DFT (r2SCAN) run on rhombohedral CaZrP2 (calcium zirconium phosphide) (space group R3m, #160), (11-20) facet, 3.8 Å slab finished: ionization potential (IP) = 4.59 eV
DFT-LDA run on tetragonal BiBaS2F (space group P4/nmm, #129), (101) facet, 11.8 Å slab finished: ionization potential (IP) = 4.04 eV
DFT-LDA run on Al2Ge2O7 (space group P21/c), (010) surface, 4.8 Å film finished: ionization potential (IP) = 7.84 eV
hybrid DFT (HSE06) run on trigonal Zn2MgSSe2 (space group P3m1, #156), (11-20) facet, 8.0 Å slab finished: ionization potential (IP) = 6.58 eV
HISS run on scheelite-type VLuO4, (101) facet, 13.5 Å slab finished: ionization potential (IP) = 7.73 eV
DFT (r2SCAN) run on Ga2PSb (space group Cm), (010) surface, 8.2 Å film finished: ionization potential (IP) = 5.12 eV
DFT (r2SCAN) run on monoclinic SnSi6C (space group Cm, #8), (010) facet, 5.5 Å slab finished: ionization potential (IP) = 5.03 eV
r²SCAN+SOC run on CdZnO2 (space group Cmc21), (010) surface, 6.3 Å film finished: ionization potential (IP) = 5.50 eV